Computed values

- amorphous Ga-Zn oxide (Ga:Zn = 1:2), O atom (bonded to 2 Ga and 1 Zn; 3.05 Å from the defect) at an O vacancy (charge 0; the missing O was bonded to 1 Ga and 3 Zn; nearest metals Zn at 1.5 Å, Ga at 1.7 Å, Zn at 2.0 Å, Zn at 3.1 Å and Zn at 3.2 Å): r2SCAN (remark: not checked against measurements; a learned potential made the glass; with the core hole its sign may differ) ΔEB(O 1s, initial state) with respect to the pristine-film O average 0.05 eV, ΔEB(O 1s, initial state) with respect to the same site in the defect-free cell -0.04 eV
- Hf-doped rutile TiO2 (1 Hf replacing Ti in 8 formula units), (101) epi layer, fully strained to SnO2, sp. gr. P1: r2SCAN+rVV10 (remark: not checked against measurements; for one orientation of the dopants) energy of the strained cell relative to the stress-free cell 77.0 meV per formula unit, mean in-plane stress (positive for tension) 9.5 GPa, strain applied to the film plane via the basal-plane lattice parameter (tension positive) 2.74 %, in-plane misfit strain from the c lattice constant (tensile positive) 7.18 %
- gaseous SiMe3(vinyl)⁺, doublet, cation of: vinyltrimethylsilane: ωB97X-D3(BJ) q_Hirshfeld(Si) 0.46 e, lowest sum of Hirshfeld atomic charges over one CH3 ligand 0.02 e, highest Hirshfeld charge on any one methyl ligand 0.08 e, Hirshfeld charge on the vinyl group 0.44 e, Hirshfeld spin density on Si 0.08, min. Hirshfeld spin on one Me ligand 0.00
- vacancy-compensated Mg-doped Pca2₁ Hf0.5Zr0.5O2, Mg on 3.12% of cation sites and vacancies on 1.56% of O sites, no applied stress, one quasirandom Zr16Hf15MgO63 supercell, lowest-energy route found for polarity inversion of 32 f.u., path unconstrained: HSE06 on r2SCAN+rVV10 geometries (remark: not checked against measurements; its saddle is one of uniform reversal) polarisation switching barrier 43.8 meV per formula unit
- Na2In (space group C222_1), crystal structure from r2SCAN, cell edges a, c, b in order of increasing length: PBEsol (remark: its Fermi surface is small, so slight doping could change this greatly) mean Fermi velocity vF 3.67 ×10⁵ m/s
- (0001)-oriented β-Si3N4 with 6.0 NH2 and 6.0 NH surface species per nm², band of the bend of NH bonded to two Si (mixed with the antisymmetric Si-N stretch of NH bonded to two Si; the higher in wavenumber of 2 such; one mode per cell) at the reacting site after the step N-H* + MoF6 → N-MoF5* + HF, lateral cell size 1.5 nm²: PBEsol (remark: such values missed their lab check in r2SCAN+rVV10; the product may have lower forms) harmonic frequency ω 1141 cm-1
- atomic Ru adsorbed on Ru(10-15): rev-vdW-DF2 net Bader charge of the adsorbate -0.06 e, work function shift on adsorption at 1 adsorbate per 1.35 nm² -0.06 eV, highest unscaled harmonic adsorbate frequency ω_max 194 cm-1
- reaction of H3O⁺(aq) with the Ta2O5 model cluster TaO(OH)2-OTaO(OH)2 that hydrolyzes the Ta–O bond, 1 further explicit water, etchant at 1 mol/L, hydrolysis: ωB97M-V/SMD//B3LYP-D4 (remark: this method missed its lab check; includes the metal's uptake of water; the metal may hold too few waters; with so few waters the separated reactants lie too high, so the etchant seems too reactive; forms with a further bridge, which can be much lower, were left out) electronic energy of the pre-reaction complex with respect to the separated reactants -111.6 kJ mol⁻¹, ΔE‡ for Ta–O cleavage relative to separated reactants -63.1 kJ mol⁻¹, relative electronic energy of the product complex (separated reactants set to zero) -63.7 kJ mol⁻¹
- α-quartz silica (space group P3_221), vacancy-hydrogen pair (Va(Si)–H(i)), charge 0, spin 1/2, about C1 symmetry, nucleus: Si with 4 O at 1.60 to 1.61 Å, 4.09 Å from the atom with the most spin: PBEsol on HSE06 geometries (remark: the isotropic part lacks core polarization) isotropic hyperfine constant a(²⁹Si) -0.56 MHz, ²⁹Si anisotropic hyperfine parameter b (with A∥ = a + 2b) -0.25 MHz
- a-InGaZnO (In:Ga:Zn = 3:1:1), In atom (neighbours O at 2.09, 2.14, 2.20 and 2.24 Å; H at 1.82 Å; nearest metal Ga at 3.17 Å; 1.82 Å from the defect) at an O vacancy holding two H (charge +2; as one H on metal and a hydroxyl; the missing O was bonded to 3 In; nearest metals In at 1.8 Å, In at 2.5 Å, In at 2.7 Å, Zn at 3.3 Å and In at 3.5 Å): LAK ΔSCF on r2SCAN geometries (remark: not checked against measurements; a learned potential made the glass; without the cell's charged background, about 0.2 eV higher per unit of positive charge) ΔBE(In 3d) relative to the In mean in the defect-free film 0.16 eV
- gas-phase reaction WCl5 + Si(OH)2(OSiH3)2 → W(OSi(OH)(OSiH3)2)Cl4 + HCl, second reactant: a molecular model of a geminal silanol; surface modeled: silica: ωB97X-D3(BJ) W–Cl interatomic distance for the bond that reacts in the first reactant 2.30 Å, Mayer bond order of the reacting W-Cl bond in the first reactant 1.10, W partial charge in the first reactant (Hirshfeld scheme) 0.51 e, reacting H-O bond distance in reactant 2 0.96 Å, Mayer's bond order for the reacting hydrogen-oxygen bond in the second-listed reactant 0.93
- Co adatom on bare RuAl(110): transition-state theory on r2SCAN+rVV10 with rev-vdW-DF2's prefactor (remark: this method missed its lab check on barriers; the program warned about an electronic state; the slab's magnetism may be an artefact) k_hop per path along the easiest direction (T = 25 °C) 140 s⁻¹, k_hop per path along the easiest direction (T = 100 °C) 17000 s⁻¹, k_hop per path along the easiest direction (T = 250 °C) 3.7e+06 s⁻¹, k_hop per path along the easiest direction (T = 400 °C) 7.4e+07 s⁻¹
- bare Mo(110) surface, surface Mo atom (bonded to 10 Mo, and to Co of the adsorbate; 0.1 Å above the adsorbate-free surface's top heavy atom; one of 3 alike) beside the adsorbed product of the step Co(C5H5)(CO)* → Co(C5H5)* + CO* (earlier: CoCp(CO)2 dissociates at its bond to CO), surface coverage 0.89 nm⁻²: r2SCAN ΔSCF on r2SCAN+rVV10 geometries (remark: its lab check passed, but had no case like this; the product may have lower forms) Mo 3d5/2 core-level binding energy relative to EF (calibrated against one experimental peak) 227.84 eV, Mo 3d5/2 relative binding energy (substrate line set to zero) -0.06 eV, initial-state term of ΔEB(Mo 3d5/2) relative to the substrate line -0.06 eV, Mo 3d5/2 final-state shift vs. the substrate line 0.00 eV
- gas-phase reaction SiH3(NEt2) → SiH4 + EtN=CHMe: ωB97M-V//PBE0-D3(BJ) (remark: not checked against measurements) one-step enthalpy of the transition state relative to the reactants at 298 K 297.4 kJ mol⁻¹, ΔG^‡ for one step at 298 K, 1 bar 299 kJ mol⁻¹, ΔG^‡ for one step at 500 K, 1 bar 300 kJ mol⁻¹, ΔG^‡ for one step at 700 K, 1 bar 299 kJ mol⁻¹
- extra H atom at an interstitial site near the amorphous Al2O3/amorphous InGa3Zn2O8 interface, amorphous InGa3Zn2O8 layer, 1.3 Å away from interface 2, bonded to 1 oxygen when the charge is +1, and to 1 gallium and 1 indium when it is -1: HSE06 (remark: one site in one model) net spin magnetic moment in charge state +1 0.00 μB, distance from the H atom to its nearest bonded neighbor, O, in the +1 charge state 0.988 Å, intrinsic atomic orbital (IAO) partial charge of H in charge state +1 0.36 e
- amorphous form of InGaZnO4, In atom (neighbours O at 2.05, 2.06, 2.13 and 2.39 Å; H at 1.91 Å; nearest metal Zn at 3.17 Å; 1.86 Å from the defect) at an O vacancy holding one H (charge +1; as H on metal; the missing O was bonded to 3 In and 1 Ga; nearest metals In at 1.9 Å, In at 2.1 Å, Ga at 2.4 Å, In at 2.4 Å and Ga at 3.3 Å): LAK ΔSCF on r2SCAN geometries (remark: not checked against measurements; a learned potential made the glass; includes a lasting rearrangement of the glass; without the cell's charged background, about 0.2 eV higher per unit of positive charge) ΔBE(In 3d) relative to the In mean in the defect-free film 0.27 eV